MnSe2 in Pa-3 was studied in DFT (LDA), where its magnetization M equals 0.3 Bohr magnetons per atom. Experiment gives MnSe2 (P-3m1) a saturation moment per atom of 1.3 μB (monolayer, film, approximate, MBE-grown on GaSe-seeded GaAs).
Cd3V2O8 in Pmc21 was studied in PBE+U, where its magnetization M equals 0.0 Bohr magnetons per atom.
Within DFT (PBEsol), VSn3S8 in P2/m (-1.6% uniaxial strain along [010]) is found to have a magnetization M of 0.1 Bohr magnetons per atom.
Within DFT (PBEsol), Fe2Pt3MnNi2 in Pmm2 (remark: not the ground state) is found to have a magnetization M of 1.5 Bohr magnetons per atom.
Ti5Fe3NiSb4 in R3m was studied in DFT (PBE), where its magnetization M equals 0.2 Bohr magnetons per atom.
MgCdCu2O4 in R3m was studied in DFT (PBEsol), where its magnetization M equals 0.1 Bohr magnetons per atom.
Within DFT (PBE), Ta3V7Si6 in P-62m is found to have a magnetization M of 0.0 Bohr magnetons per atom.
HfTa2TiO8 in Pm (at 8 GPa) was studied in DFT (LDA), where its magnetization M equals 0.0 Bohr magnetons per atom.
Within DFT (PBE), MnFePt6 in P4/mmm (+3% biaxial (001) strain at constant perpendicular cell length) is found to have a magnetization M of 1.1 Bohr magnetons per atom.
TiCoPtAl in P4mm (on the lattice of TiRuPtAl) was studied in DFT (LDA), where its magnetization M equals 0.0 Bohr magnetons per atom.
Within DFT (LDA), RuCoNi2Al4 in R-3m is found to have a magnetization M of 0.0 Bohr magnetons per atom.
Within DFT (PBE), NaCrO2 in C2/m is found to have a magnetization M of 0.0 Bohr magnetons per atom.
Within DFT (r2SCAN), Li4Mn5Sb3O16 in Cm is found to have a magnetization M of 0.8 Bohr magnetons per atom.
EuSr2I6 in C2/c was studied in PBE+U, where its magnetization M equals 0.8 Bohr magnetons per atom.
RhCu in Pmma (uniaxially strained by -2.4% along [010]) was studied in DFT (PBE), where its magnetization M equals 0.3 Bohr magnetons per atom.
Within PBE+D3(BJ), Hf3V2Se8Te2 in P3m1 is found to have a magnetization M of 0.2 Bohr magnetons per atom.
Mn2SeSO8 in Amm2 (moments aligned ferromagnetically) was studied in DFT (PBEsol), where its magnetization M equals 0.8 Bohr magnetons per atom.
Within DFT (PBEsol), RuCoAgAl in F-43m (in the RuRhAgAl lattice) is found to have a magnetization M of 0.5 Bohr magnetons per atom.
MnSnO3 in R3c was studied in DFT (r2SCAN), where its magnetization M equals 0.0 Bohr magnetons per atom.
Within BLYP, SrFe2TiO6 in R32 (remark: not the ground state) is found to have a magnetization M of 0.8 Bohr magnetons per atom.
Within DFT (r2SCAN), BaMnGe3O9 in P-6c2 is found to have a magnetization M of 0.0 Bohr magnetons per atom.
Within DFT (PBEsol), CdMnSe2 in Cm (biaxially strained by -0.8% in the (010) plane) is found to have a magnetization M of 0.0 Bohr magnetons per atom.
Ba2CaOsO6 in Fm-3m was studied in revTPSS (remark: not the ground state), where its magnetization M equals 0.2 Bohr magnetons per atom.
A 2D sheet of ordered MnSe0.75Te0.25 (uniaxial Δa/a_0 = -0.75%, with a the shortest lattice vector) was studied in DFT (PBEsol), where its magnetization M equals 0.7 Bohr magnetons per atom.
Within DFT (PBEsol), Li3FeN2 in Ibam (uniaxially strained by -1% along [010]) is found to have a magnetization M of 0.1 Bohr magnetons per atom.
CoCu in P-6m2 was studied in DFT (r2SCAN), where its magnetization M equals 0.9 Bohr magnetons per atom.
NiPS3 in C2/m (+1.5% biaxial (001) strain at constant perpendicular cell length) was studied in r2SCAN0, where its magnetization M equals 0.0 Bohr magnetons per atom.
MgGdGa in P-62m was studied in DFT (r2SCAN), where its magnetization M equals 2.4 Bohr magnetons per atom.
Within DFT (r2SCAN), CaLaCoO4 in P212121 is found to have a magnetization M of 0.3 Bohr magnetons per atom.
Within DFT (PBE), CrTaS4 in Cmmm (uniaxially strained by -1.5% along [010]) is found to have a magnetization M of 0.4 Bohr magnetons per atom.
Fe3Pt2Ni3 in P4mm was studied in DFT (PBEsol), where its magnetization M equals 1.4 Bohr magnetons per atom.
Fe6GaBi in P-6m2 (spins antiparallel between neighbouring (0001) planes) was studied in DFT (PBE), where its magnetization M equals 0.0 Bohr magnetons per atom.